Calculated properties

Crystal; Case; Theory; Remark; Electric quadrupole coupling constant C_Q of the O-17 nucleus [MHz]; Electric-field-gradient (EFG) asymmetry η
In-Ga-Zn oxide (amorphous, 1:1:2 metal atomic ratio); "O atom (bonded to 2 In and 2 Zn; 3.79 Å from the defect) at interstitial H (charge -1; as a hydroxyl; nearest metals Zn at 2.4 Å, Zn at 2.5 Å, In at 2.7 Å, Zn at 2.8 Å and Zn at 3.3 Å)"; DFT (r2SCAN); "such values missed their lab check; a learned potential made the glass; metals trap two of the electrons, and in HSE06 such forms are almost never as stable as charge +1; includes a lasting rearrangement of the glass"; 1.97; 0.82
amorphous InGaZnO4 cooled from the melt at 270 K/ps; "O atom (bonded to 1 In, 2 Ga and 1 Zn; 3.08 Å from the defect) at an O vacancy (charge 0; the missing O was bonded to 2 In and 1 Ga; nearest metals Ga at 1.6 Å, In at 1.7 Å, In at 2.5 Å, In at 3.5 Å and In at 3.5 Å)"; DFT (r2SCAN); "such values missed their lab check; a learned potential made the glass"; -0.60; 0.71